DFT results

Crystal & Symmetry & System & Theory & Remark & Result \\
\hline
the reaction 16/3 CuAl2(s) + [CuCl]4(g) → 4/3 AlCl3(s) + 28/3 CuAl(s) & - & - & RPBE//rev-vdW-DF2 & this method missed its lab check, putting depositions too far uphill & reaction energy (electronic) -5.15 eV; Gibbs free energy of reaction at 200 °C and 1 bar partial pressure of each gas -3.67 eV; Gibbs free energy of reaction at 300 °C and 1 bar partial pressure of each gas -3.38 eV; Gibbs free energy of reaction at 400 °C and 1 bar partial pressure of each gas -3.08 eV \\
gas-phase dissociative ionization e⁻ + RhMeCl → RhMe + Cl⁺ + 2 e⁻ & - & - & ωB97M-V//ωB97X-D3(BJ) & not checked against measurements; a ground state's spin is unsure & thermochemical threshold at 0 K 16.33 eV \\
a Ga dangling bond (backed by three N) near the interface of Al2SiO5 on GaN(0001) & - & 0.9 Å into the GaN from interface 1, the Ga face, (0001), of GaN against Al2SiO5, total charge 0, reaction: Ga• + HF → Ga-F + H & DFT (r2SCAN) & one path at one site in one model; not checked against measurements & reverse barrier 0.67 eV \\
a-HfO₂ with 6.7 F/nm² & - & reaction Hf* + F* + CH4(g) → Hf(CH3)* + HF(g) at a top Hf atom (originally bonded to 5 F and 1 O), 1.19 nm² slab cell & RPBE//r²SCAN+rVV10 & not checked against measurements; one patch of a glass that a learned potential made; the surface is metastable, as it has a lower form & reaction energy of the ligand's uptake 2.33 eV \\
isolated neutral Mg–Al atom pair & - & lowest-energy state found, classical scattering from the repulsive branch, as a function of c.m. collision energy & scalar-relativistic CCSD(T) & not checked against measurements & σ_MT(E = 100 eV) 2.46 Å²; σ_MT(E = 300 eV) 1.36 Å²; σ_MT(E = 1000 eV) 0.569 Å²; σ_MT(E = 3000 eV) 0.225 Å² \\
CH₂C(CH)O adsorbed on the Ir(111) surface & - & - & rev-vdW-DF2 & - & shortest C–Ir bond length between adsorbate and surface 2.07 Å; longest C-H bond length in the adsorbate 1.11 Å; C-C bond length of the adsorbed species 1.51 Å; adsorbate C–O bond length 1.22 Å \\
cubic BAs & F4̄3m, cubic & Co atom occupying a B lattice site & hybrid DFT (HSE06) & a charge may not be stable; this method missed its lab check & highest stable defect charge state 1 e \\
Al(CH3CH(CH2)CH3)2F adsorbed on Al-terminated Al3Ti(110) & - & - & optB88-vdW//rev-vdW-DF2 & the same calculation in rev-vdW-DF2 missed its lab check; some starts fell apart, so it may be short-lived & chemisorption or physisorption energy (negative if bound) -1.64 eV; ΔE_f [Al(s), CH₄(g), HF(g), H₂(g) reference] 1.90 eV \\
Σ51 (117)[1-10] symmetric tilt grain boundary in rock-salt TiC & - & - & DFT (r2SCAN) & not checked against measurements & work of separation relative to the crystal's relaxed free surfaces 3.51 J/m²; bulk W_sep on the GB planes 5.53 J/m² \\
gaseous SbH2Ph & - & name: dihydrido(phenyl)antimony & binary-encounter-Bethe (BEB) theory on Hartree-Fock orbitals with an ωB97M-V threshold & not checked against measurements & total electron-impact ionization cross section at 10 eV 0.456 Å²; total electron-impact ionization cross section at 12 eV 1.67 Å²; total electron-impact ionization cross section at 15 eV 3.93 Å²; total electron-impact ionization cross section at 20 eV 7.81 Å²; total electron-impact ionization cross section at 30 eV 13.2 Å²; total electron-impact ionization cross section at 50 eV 17.3 Å² \\
a-InZnO (In:Zn = 1:3) & - & Zn atom (bonded to 4 O; 3.90 Å from the defect) (the lower in coupling of 2 such) at an O vacancy holding one H (charge -1; as H on metal; the missing O was bonded to 1 In and 3 Zn; nearest metals Zn at 1.5 Å, Zn at 2.0 Å, Zn at 2.1 Å, In at 2.1 Å and In at 3.5 Å) & DFT (r2SCAN) & such values missed their lab check; a learned potential made the glass; it may ionize in a larger cell; metals trap two of the electrons, and in HSE06 such forms are almost never as stable as charge +1; the sign means little, as η is near 1 & electric quadrupole interaction constant C_Q(⁶⁷Zn) -19.0 MHz; EFG asymmetry parameter η 0.90 \\
hafnium zirconium oxide HfZrO₄ & Pc, monoclinic & W atom occupying a Hf lattice site, ordered alloy, ground-state structure in each charge state & DD-r²SCAN & not checked against measurements & Ω_rel at q = 0 -2.3 Å^3 \\
4H-SiC & P6₃mc, hexagonal & vacancy on the Si sublattice, 4H polytype, charge -2, spin 1, on the quasi-cubic site of Si, about Cs symmetry, nucleus: C with 4 Si at 1.88 to 1.89 Å, 3.13 Å from the atom with the most spin & PBEsol on HSE06 geometries & not fully relaxed & isotropic ¹³C hyperfine coupling constant -5.20 MHz; anisotropic ¹³C HFC A_aniso (A∥ = A_iso + 2A_aniso) -1.19 MHz; Voronoi spin population of the atom 0.047 electrons \\
zinc-blende SiGe & - & F–H complex (Fᵢ–Hᵢ), an ordered alloy, charge 0, C3v symmetry, local vibrational mode: the highest of 5, mainly a stretch of Ge-H & PBEsol at r²SCAN's lattice & rough, as the stretch pulls hard on its neighbours & ω_harm (64-site cell, 1 k-point) 1929 cm⁻¹ \\
one H substituting for O in amorphous In-Sn-Zn oxide (In:Sn:Zn = 3:1:2) & - & q = -1, H–In = 1.85 and 2.06 Å, nearest O at 2.69 Å from H & DFT (r2SCAN) & a learned potential made the glass; this method's wavenumbers just missed their lab check & largest harmonic wavenumber of the hydrogen vibrations 1387 cm⁻¹; Bader charge on H -0.46 e \\
CCHC adsorbed on Rh(111) precovered with 4.0 CO per nm² & - & 1.01 nm² cell & rev-vdW-DF2 & this method missed its lab check on clean surfaces & ΔE_form (ref. CH₄(g) and H₂(g)) 3.93 eV; coverage-induced change in adsorption energy from the clean surface (positive if weaker) 0.08 eV \\
removal of OCH₂CF₃ from gaseous GaCl₂(OCH₂CF₃) to leave GaCl₂ & - & - & B2GP-PLYP-D3(BJ)//ωB97X-D3(BJ) & not checked against measurements & bond cleavage energy at 0 K 3.86 eV \\
regular O site near the interface between amorphous InGaZnO₄ and amorphous Al₂O₃ on top of it & - & 1.2 Å into the amorphous Al2O3 from interface 1, total charge +1, reaction: O-H → H on another O, sought towards the channel's middle & HISS + transition-state theory with a kT/h prefactor & one path at one site in one model; the products have a lower arrangement; not checked against measurements & log10 of the reverse-reaction rate per second with zero-point vibrational energy correction, 125 °C 0.3; log10 of the reverse-reaction rate per second with zero-point vibrational energy correction, 400 °C 5.7 \\
reaction cyclo[C(CC)CCHCHCH]* → cyclo[CCCHCHCH]* + C2* on Al/Ir-terminated IrAl(110) & - & - & harmonic transition-state theory on rev-vdW-DF2 & this method missed its lab check on barriers; a much lower path may exist & log10(k_f/s⁻¹) at 200 °C -4.1; log10(k_f/s⁻¹) at 300 °C -1.0; log10(k_f/s⁻¹) at 400 °C 1.1; 300 °C reverse rate constant per site at unit coverages, log10(k/s⁻¹) 1.0 \\
the gas-phase reaction ZnH(CF3) → Zn(CF3) + H & - & - & PBE0-D3(BJ) & - & interatomic distance from zinc to the hydrogen atom of the leaving ligand in the reactant 1.513 Å; Σ(Wiberg-Mayer bond orders) to the leaving ligand 0.58; inverse compliance constant of the breaking bond 233 N/m; net charge on the dissociating ligand in the undissociated reactant from Bader analysis -0.32 e; D_e to unrelaxed fragments 330 kJ/mol \\
SiO2 on Si0.5Ge0.5(001) strained to Si & - & Si atom (bonded to 2 O at 1.67 Å, 1 B at 1.94 Å and 1 Ge at 2.42 Å; bonded to the added B; 0.5 Å into the amorphous SiO2 from the interface) at a Si dangling bond (backed by two Si and one Ge, a centre of the Pb family) with B in place of the Si (charge -1; spin moment 1 μB; 1.1 Å into the Si0.5Ge0.5 from the interface) in a stack & r²SCAN ΔSCF on HSE06 geometries & atoms' shifts narrowly missed their lab check; one small model of the interface; the alloy is an ordered stand-in; the mean of any spin-split line; the frozen core made Si's shifts 12% too large in test molecules & Si 2p core-level shift relative to the same atom in the defect-free structure -0.70 eV \\
amorphous In-Zn oxide (In:Zn = 1:1) & - & In atom (with a share of the trapped electrons; neighbours O at 2.15, 2.19 and 2.26 Å; nearest metal In at 2.97 Å; 1.96 Å from the defect) at an O vacancy (charge 0; the missing O was bonded to 3 In and 1 Zn; nearest metals In at 2.0 Å, In at 2.4 Å, Zn at 2.6 Å, In at 2.8 Å and Zn at 3.4 Å) & DFT (r2SCAN) & such values missed their lab check, which had only other elements; a learned potential made the glass & quadrupole coupling constant C_Q of ¹¹⁵In -301 MHz; EFG asymmetry parameter η 0.64 \\
gas-phase dissociative attachment (e + Ir(SiH₃)(CO)₄ → SiH₃ + Ir(CO)₄⁻) & - & - & r²SCAN-D4//ωB97X-D3(BJ) & not checked against measurements & thermochemical threshold at 0 K -0.33 eV \\
slab model of the orthorhombic Pca21 ZrO₂ (101) surface (free-standing, 10 cation layers) & - & polar c axis, bare surfaces, positive and negative faces defined by the polarization before relaxation & r²SCAN+rVV10 & not checked against measurements; the film left that phase as it relaxed, and what it became depends on the search & half the slab's total excess 2D stress along the 5.06 Å lattice vector (tensile positive) -3.49 N/m; excess in-plane normal force per unit width per face perpendicular to the 5.06 Å cell edge (positive in tension) 0.99 N/m; per-face excess shear stress magnitude along the 5.06 Å cell vector 0.04 N/m \\